Simulation summary

Q: What does r2SCAN+rVV10 give for non-crystalline In–Sn–Ga–O (24.2 at.% In, 11 at.% Sn, 2.6 at.% Ga and 62.2 at.% O) (remark: a learned potential made the glass; this method failed its lab check; its conductivities tend to be low)?
A: The Allen-Feldman thermal conductivity at 100 K is 0.436 W m⁻¹ K⁻¹, the Allen-Feldman thermal conductivity at 150 K is 0.574 W m⁻¹ K⁻¹, the Allen-Feldman thermal conductivity at 200 K is 0.670 W m⁻¹ K⁻¹, the Allen-Feldman thermal conductivity at 250 K is 0.736 W m⁻¹ K⁻¹, the Allen-Feldman thermal conductivity at 400 K is 0.837 W m⁻¹ K⁻¹ and the Allen-Feldman thermal conductivity at 500 K is 0.866 W m⁻¹ K⁻¹.

Task: estimate the r2SCAN result for Fe on Ga's site in amorphous Ga2O3 (mean over sites, Fermi level at the valence band's top, against bcc Fe and α-Ga) (remark: the same calculation in HSE06 failed its lab check; a learned potential made the glass).
Answer: formation energy of the +1 charge state 0.60 eV, formation energy of the 0 charge state 1.26 eV and formation energy of the -1 charge state 4.02 eV

Q: What does r2SCAN+rVV10 give for non-crystalline AsTeSe (atomic ratio As:Te:Se = 13:31:56) (remark: a learned potential made the glass)?
A: The constant-volume specific heat (harmonic approximation, 100 K) is 0.204 J/g·K, the constant-volume specific heat (harmonic approximation, 150 K) is 0.233 J/g·K, the constant-volume specific heat (harmonic approximation, 200 K) is 0.246 J/g·K, the constant-volume specific heat (harmonic approximation, 250 K) is 0.253 J/g·K, the constant-volume specific heat (harmonic approximation, 300 K) is 0.257 J/g·K and the constant-volume specific heat (harmonic approximation, 400 K) is 0.261 J/g·K.

Q: What does r2SCAN+rVV10 give for non-crystalline Sn–Ga–Mg–O (25.4 at.% Sn, 5.7 at.% Ga, 4.7 at.% Mg and 64.2 at.% O) (remark: a learned potential made the glass; this method failed its lab check; its conductivities tend to be low)?
A: The Allen-Feldman thermal conductivity at 100 K is 0.437 W m⁻¹ K⁻¹, the Allen-Feldman thermal conductivity at 150 K is 0.595 W m⁻¹ K⁻¹, the Allen-Feldman thermal conductivity at 200 K is 0.705 W m⁻¹ K⁻¹, the Allen-Feldman thermal conductivity at 250 K is 0.783 W m⁻¹ K⁻¹, the Allen-Feldman thermal conductivity at 400 K is 0.905 W m⁻¹ K⁻¹ and the Allen-Feldman thermal conductivity at 500 K is 0.942 W m⁻¹ K⁻¹.